Compound & Symmetry & Case & Theory & Result & experiment \\
\hline
RuRh & P$\bar{6}$m2 & - & DFT (r2SCAN) & formation energy per atom 0.03 eV/atom & - \\
ZnVAs$_{2}$S$_{6}$ & C2 & - & G₀W₀@HSE06 & minimum spin-conserving direct band gap (HSE06+G0W0) 1.78 eV; CBM exchange splitting (G0W0, HSE06 starting point) 0.00 eV; G0W0 quasiparticle band gap with an HSE06 starting point 1.67 eV; energy separation between spin-up and spin-down valence band maxima from one-shot GW on HSE06 0.00 eV & - \\
CaY$_{2}$Te$_{4}$ & P2/m & - & r²SCAN+rVV10 & bulk modulus B 37 GPa & - \\
Li2NiP2O7 & P21 & - & r²SCAN+U & maximum local magnetic moment 1.73 Bohr magnetons; magnetisation μ$_{0M}$ 0.00 T; magnetic energy difference ΔE = E$_{other}$ − E$_{FM}$ (lowest-energy other order) -3 meV per magnetic atom & - \\
MgHg$_{2}$Se$_{3}$ & Cmc2$_{1}$ & light: lamp, lifetime: 1, gap: HSE06, bands: semilocal & a photovoltaic cell's simulation (drift-diffusion, with HSE06's gap and AMSET on r²SCAN+U's bands) & light-to-electricity conversion efficiency under the lamp 4.691 %; PV cell open circuit voltage under lamp irradiation 0.20 V; short-circuit current density J$_{sc}$ normalized to lamp irradiance 456 mA/W; FF under lamp light 51 % & - \\
Ba$_{3}$Bi$_{2}$O$_{6}$(101) & I4/mmm & - & DFT (r2SCAN) & valence band maximum below the vacuum level 2.94 eV & - \\
rock-salt magnesium selenide & - & - & diffusion Monte Carlo on cohesion (with LDA's fixed nodes) & diffusion Monte Carlo cohesive energy 3.54 eV/atom & MgSe (phase not stated): cohesive energy = 662 kJ/mol (heats of formation) \\
yavapaiite-type BaZr(PO$_{4}$)$_{2}$ & - & - & r²SCAN+rVV10 & formation energy per atom -3.12 eV/atom & - \\